Simulation summary

formula & space group & case & functional & remark & result \\
\hline
BaAu$_2$(110) surface & I4$_1$/amd & 6.3 Å film & r²SCAN & - & density of states within about 0.2 eV of the Fermi energy 0.165 states/eV per atom \\
Cr$_3$Mn$_3$Te$_8$ & R$\bar{3}$m & phosphorus substitutional on tellurium (P$_{\mathrm{Te}}$) (next to 3 Cr and 1 Mn), 1 in 16 & GGA-PBEsol & - & substitution energy E$_{sub}$ 0.32 eV \\
Nb3Si2 & P4/mbm & Cd substituting for Si, 1 in 12 & r2SCAN+D3(BJ)-ATM & - & substitution energy E$_{sub}$ 2.68 eV \\
cubic perovskite BaMoO$_3$ & - & cadmium substitutional on molybdenum (Cd$_{\mathrm{Mo}}$), 1 in 8 & AM05 & - & density of states within about 0.4 eV of the Fermi energy 0.366 states/eV per atom \\
ScGe$_3$ & Cmcm & - & HSE & - & density of states within about 0.4 eV of the Fermi energy 0.286 states/eV per atom \\
Ca$_6$NiAs$_2$(10$\bar{1}$0) surface & P$\bar{6}$2m & 20.4 Å film & r²SCAN & - & average nearest-neighbor distance 2.997 Å; slab thickness between the outermost nuclei 19.21 Å; shortest interatomic distance 2.874 Å \\
CuNi$_5$Sb$_2$ & I4/mmm & - & GGA-PBEsol & - & density of states within about 0.4 eV of the Fermi energy 0.765 states/eV per atom; formation energy referenced to the Pm$\bar{3}$m phases of Ni$_3$Sb and Cu$_3$Sb 11.93 meV atom⁻¹ \\
Y$_4$Ga$_2$O(100) surface & I4/mmm & 9.0 Å film & GGA-PBEsol & doubtful: the cells may differ in a second way, such as a distortion that only some of them made, so their differences needn't come from the stated change & vacuum work function 2.86 eV \\